Computed values

| Compound | Symmetry | Functional | Result |
|---|---|---|---|
| CuCr(PO4)2 | P2_1/m | r2SCAN+U | average frequency weighted by the Cu partial VDOS 217 cm⁻¹; average frequency weighted by the Cr partial VDOS 304 cm⁻¹; average frequency weighted by the P partial VDOS 605 cm⁻¹; average frequency weighted by the O partial VDOS 517 cm⁻¹ |
| Cu2MnSnSe2S2 | C2 | r2SCAN meta-GGA | average frequency weighted by the Cu partial VDOS 112 cm⁻¹; average frequency weighted by the Mn partial VDOS 157 cm⁻¹; average frequency weighted by the Sn partial VDOS 137 cm⁻¹; average frequency weighted by the Se partial VDOS 151 cm⁻¹; average frequency weighted by the S partial VDOS 257 cm⁻¹ |
| 1T-zirconium disulphide | P-3m1 | r2SCAN+rVV10 | average frequency weighted by the Zr partial VDOS 155 cm⁻¹; average frequency weighted by the S partial VDOS 251 cm⁻¹ |
| Ca3BiO6 | R-3 | r2SCAN meta-GGA | arithmetic mean of the phonon frequencies 284 cm⁻¹; Debye temperature from the first moment of the phonon density of states 544 K; maximum phonon gap width Δω_max 62 cm⁻¹; ZPE 52.7 meV/atom; specific isochoric heat capacity cv at T = 298 K 0.493 J g⁻¹ K⁻¹ |
| clinopyroxene NaCrGe2O6 | - | r2SCAN+U | average frequency weighted by the Na partial VDOS 188 cm⁻¹; average frequency weighted by the Cr partial VDOS 309 cm⁻¹; average frequency weighted by the Ge partial VDOS 304 cm⁻¹; average frequency weighted by the O partial VDOS 482 cm⁻¹ |
| Fr4Br3Cl | Pm-3m | r2SCAN+rVV10 | average frequency weighted by the Fr partial VDOS 40 cm⁻¹; average frequency weighted by the Br partial VDOS 72 cm⁻¹; average frequency weighted by the Cl partial VDOS 88 cm⁻¹ |
| MgBeSn2As4 | I-4 | r2SCAN+rVV10 | average frequency weighted by the Mg partial VDOS 263 cm⁻¹; average frequency weighted by the Be partial VDOS 435 cm⁻¹; average frequency weighted by the Sn partial VDOS 136 cm⁻¹; average frequency weighted by the As partial VDOS 166 cm⁻¹ |
| BiGaRuO6 | P4_2nm | r2SCAN meta-GGA | arithmetic mean of the phonon frequencies 361 cm⁻¹; Debye temperature from the first moment of the phonon density of states 693 K; maximum phonon gap width Δω_max 42 cm⁻¹; ZPE 67.2 meV/atom; specific isochoric heat capacity cv at T = 298 K 0.359 J g⁻¹ K⁻¹ |
| Ba2FeO4 | P21/c | r2SCAN+U | average frequency weighted by the Ba partial VDOS 98 cm⁻¹; average frequency weighted by the Fe partial VDOS 314 cm⁻¹; average frequency weighted by the O partial VDOS 343 cm⁻¹ |
| Cu2ZnSiTe2S2 | Fmm2 | r2SCAN meta-GGA | average frequency weighted by the Cu partial VDOS 120 cm⁻¹; average frequency weighted by the Zn partial VDOS 127 cm⁻¹; average frequency weighted by the Si partial VDOS 337 cm⁻¹; average frequency weighted by the Te partial VDOS 125 cm⁻¹; average frequency weighted by the S partial VDOS 255 cm⁻¹ |
| ErRhSn | P-62m | r2SCAN meta-GGA | average frequency weighted by the Er partial VDOS 97 cm⁻¹; average frequency weighted by the Rh partial VDOS 122 cm⁻¹; average frequency weighted by the Sn partial VDOS 132 cm⁻¹ |
| Mg2CrN3 | Cmc2_1 | r2SCAN meta-GGA | average frequency weighted by the Mg partial VDOS 305 cm⁻¹; average frequency weighted by the Cr partial VDOS 360 cm⁻¹; average frequency weighted by the N partial VDOS 524 cm⁻¹ |
| NiAs-type baria | P6_3/mmc | r2SCAN meta-GGA | average frequency weighted by the Ba partial VDOS 103 cm⁻¹; average frequency weighted by the O partial VDOS 248 cm⁻¹ |
| NiAs2O4 | P4_2/mbc | r2SCAN+U | average frequency weighted by the Ni partial VDOS 231 cm⁻¹; average frequency weighted by the As partial VDOS 229 cm⁻¹; average frequency weighted by the O partial VDOS 440 cm⁻¹ |
| La2NTeF | I-4m2 | r2SCAN meta-GGA | average frequency weighted by the La partial VDOS 123 cm⁻¹; average frequency weighted by the N partial VDOS 386 cm⁻¹; average frequency weighted by the Te partial VDOS 82 cm⁻¹; average frequency weighted by the F partial VDOS 314 cm⁻¹ |
| Y2MnScS6 | P2_1/c | r2SCAN meta-GGA | arithmetic mean of the phonon frequencies 206 cm⁻¹; Debye temperature from the first moment of the phonon density of states 395 K; maximum phonon gap width Δω_max 0 cm⁻¹; ZPE 38.3 meV/atom; specific isochoric heat capacity cv at T = 298 K 0.484 J g⁻¹ K⁻¹ |
| skutterudite Sn3Ir2Se3 | - | r2SCAN meta-GGA | average frequency weighted by the Sn partial VDOS 146 cm⁻¹; average frequency weighted by the Ir partial VDOS 144 cm⁻¹; average frequency weighted by the Se partial VDOS 173 cm⁻¹ |
| HgCdTe2 | Cm | r2SCAN+rVV10 | average frequency weighted by the Hg partial VDOS 58 cm⁻¹; average frequency weighted by the Cd partial VDOS 94 cm⁻¹; average frequency weighted by the Te partial VDOS 108 cm⁻¹ |
| RbV5S8 | Cm | r2SCAN meta-GGA | arithmetic mean of the phonon frequencies 231 cm⁻¹; Debye temperature from the first moment of the phonon density of states 442 K; maximum phonon gap width Δω_max 0 cm⁻¹; ZPE 42.9 meV/atom; specific isochoric heat capacity cv at T = 298 K 0.522 J g⁻¹ K⁻¹ |
| Ag2MgSiSe3S | Cm | r2SCAN meta-GGA | average frequency weighted by the Ag partial VDOS 71 cm⁻¹; average frequency weighted by the Mg partial VDOS 228 cm⁻¹; average frequency weighted by the Si partial VDOS 359 cm⁻¹; average frequency weighted by the Se partial VDOS 147 cm⁻¹; average frequency weighted by the S partial VDOS 255 cm⁻¹ |
| CaMnGeO4 | Pnma | r2SCAN+U | average frequency weighted by the Ca partial VDOS 227 cm⁻¹; average frequency weighted by the Mn partial VDOS 181 cm⁻¹; average frequency weighted by the Ge partial VDOS 293 cm⁻¹; average frequency weighted by the O partial VDOS 432 cm⁻¹ |
| thorium oxide sulfide (ThOS) | P4/nmm | r2SCAN meta-GGA | average frequency weighted by the Th partial VDOS 117 cm⁻¹; average frequency weighted by the O partial VDOS 388 cm⁻¹; average frequency weighted by the S partial VDOS 233 cm⁻¹ |
| orthorhombic dibarium silicate | - | r2SCAN meta-GGA | average frequency weighted by the Ba partial VDOS 102 cm⁻¹; average frequency weighted by the Si partial VDOS 586 cm⁻¹; average frequency weighted by the O partial VDOS 414 cm⁻¹ |
| Sr6Co5O15 | C2 | r2SCAN+U | average frequency weighted by the Sr partial VDOS 140 cm⁻¹; average frequency weighted by the Co partial VDOS 338 cm⁻¹; average frequency weighted by the O partial VDOS 427 cm⁻¹ |
| Cs2NaLi2I5 | C2/m | r2SCAN+rVV10 | average frequency weighted by the Cs partial VDOS 53 cm⁻¹; average frequency weighted by the Na partial VDOS 125 cm⁻¹; average frequency weighted by the Li partial VDOS 278 cm⁻¹; average frequency weighted by the I partial VDOS 59 cm⁻¹ |
| Bi3InS6 | Cmc21 | r2SCAN+rVV10 | average frequency weighted by the Bi partial VDOS 67 cm⁻¹; average frequency weighted by the In partial VDOS 123 cm⁻¹; average frequency weighted by the S partial VDOS 208 cm⁻¹ |
| Fe4O3F5 | Cmcm | r2SCAN+U | average frequency weighted by the Fe partial VDOS 242 cm⁻¹; average frequency weighted by the O partial VDOS 447 cm⁻¹; average frequency weighted by the F partial VDOS 287 cm⁻¹ |
| BaSrZnP2 | Cmc21 | r2SCAN+rVV10 | average frequency weighted by the Ba partial VDOS 85 cm⁻¹; average frequency weighted by the Sr partial VDOS 130 cm⁻¹; average frequency weighted by the Zn partial VDOS 121 cm⁻¹; average frequency weighted by the P partial VDOS 227 cm⁻¹ |
| K2AuBi | Cmcm | r2SCAN+rVV10 | average frequency weighted by the K partial VDOS 99 cm⁻¹; average frequency weighted by the Au partial VDOS 58 cm⁻¹; average frequency weighted by the Bi partial VDOS 74 cm⁻¹ |
| PTeSe3 | P2_1/c | r2SCAN+rVV10 | average frequency weighted by the P partial VDOS 364 cm⁻¹; average frequency weighted by the Te partial VDOS 85 cm⁻¹; average frequency weighted by the Se partial VDOS 126 cm⁻¹ |
| GdCo3B2 | P6/mmm | r2SCAN meta-GGA | average frequency weighted by the Gd partial VDOS 120 cm⁻¹; average frequency weighted by the Co partial VDOS 234 cm⁻¹; average frequency weighted by the B partial VDOS 503 cm⁻¹ |
| Ag2GeTeO6 | R3 | r2SCAN meta-GGA | average frequency weighted by the Ag partial VDOS 80 cm⁻¹; average frequency weighted by the Ge partial VDOS 272 cm⁻¹; average frequency weighted by the Te partial VDOS 250 cm⁻¹; average frequency weighted by the O partial VDOS 463 cm⁻¹ |